Calculations on Ca5Si2O8(SO4) in Pnma with r²SCAN yield a phonon mean free path at 50% cumulative lattice thermal conductivity at 300 K (BTE, r2SCAN) of 2.6 nm and a τ_4ph⁻¹/τ_tot⁻¹ for heat-carrying modes (r2SCAN-BTE, T = 300 K) of 29.0 %.
Calculations on CuGaMn4S8 in F-43m, No. 216 with r²SCAN yield a phonon mean free path at 50% cumulative lattice thermal conductivity at 300 K (BTE, r2SCAN) of 67.3 nm and a τ_4ph⁻¹/τ_tot⁻¹ for heat-carrying modes (r2SCAN-BTE, T = 300 K) of 7.0 %.
Calculations on CoGa2S4 (cobalt thiogallate) in I-4, No. 82 with r²SCAN yield a phonon mean free path at 50% cumulative lattice thermal conductivity at 300 K (BTE, r2SCAN) of 156.4 nm and a τ_4ph⁻¹/τ_tot⁻¹ for heat-carrying modes (r2SCAN-BTE, T = 300 K) of 6.0 %.
With r2SCAN+rVV10, we obtain for EuI6Pb2 in R-3m, No. 166 a phonon mean free path at 50% cumulative lattice thermal conductivity at 300 K (BTE, r2SCAN) of 11.7 nm and a τ_4ph⁻¹/τ_tot⁻¹ for heat-carrying modes (r2SCAN-BTE, T = 300 K) of 20.3 %.